Calculated properties

Compound & Space group & Theory & E_form [eV atom⁻¹] & measured \\
\hline
Zn2P2Se6 & R-3 & HSE06+D3 & -0.40 & - \\
CaLa5PtCu & Amm2 & r2SCAN & -0.35 & - \\
WS2 & R3m & HSE06+D3 & -0.91 & WS2 (P63/mmc): formation enthalpy -62 kcal/mol, or -0.896 eV/atom (298 K) \\
NaPdGe & P4/nmm & r2SCAN & -0.40 & - \\
Rb2PdSe2 & Immm & r2SCAN+rVV10 & -1.05 & - \\
YMg3Pd2 & P6/mmm & PBE & -0.54 & - \\
Rb2SnBr4 & P4/mmm & r2SCAN+rVV10 & -1.36 & - \\
Na3TlF6 & R3 & r2SCAN+rVV10 & -2.64 & - \\